Calculations on the reaction C2H5* + H2 → C2H6 + H* at a full inhibitor layer of iodoethane (bound by EtI → C2H5* + I*; 2.7 per nm²) on bare Cu(111) (1.48 nm² cell) with rev-vdW-DF2//r2SCAN+rVV10 (remark: r2SCAN+rVV10 missed its lab check on layers' densities and losses) yield a reaction barrier from the adsorbed state of 0.73 eV, a transition-state energy relative to the separated reactants of 0.68 eV, a largest E_a from a path minimum of 0.65 eV, a reaction energy from the separated reactants to the adsorbed products of -1.29 eV, a net reaction energy with reactants and products at infinite separation of -0.98 eV and an energy of desorption of the volatile product of 0.30 eV.